DFT results

crystal	system	theory	remark	average static electronic dipole polarizability [Å3]
gaseous Ti(MeCp)H3	name: trihydrido(methylcyclopentadienyl)titanium	ωB97M-V without VV10//ωB97X-D3(BJ)	not checked against measurements	15.8
gaseous LaCl2(OSiMe3)	name: dichloro(trimethylsiloxo)lanthanum	ωB97M-V without VV10//ωB97X-D3(BJ)	not checked against measurements	20.4
gaseous Co(NH2)(iPr-amd)	name: amido(N,N'-diisopropylacetamidinato)cobalt	ωB97M-V without VV10//ωB97X-D3(BJ)	not checked against measurements	23.2
gaseous Co(CO)2(NO)(SMe2)	name: dicarbonyl(dimethyl sulfide)(nitrosyl)cobalt	ωB97M-V without VV10//ωB97X-D3(BJ)	not checked against measurements; spin-contaminated	18.3
gaseous InCl2(iPr-amd)	name: dichloro(N,N'-diisopropylacetamidinato)indium	ωB97M-V without VV10//ωB97X-D3(BJ)	not checked against measurements	26.2